Simulation summary

r2SCAN+rVV10 gives the (10-1) surface of LiAlMo2O8 (space group P-1) (remark: about 0.6 eV more on a face of like energy) an E_vac − E_CBM (semilocal DFT) of 4.45 eV and a depth of the valence band maximum below the vacuum level in semilocal DFT of 8.39 eV.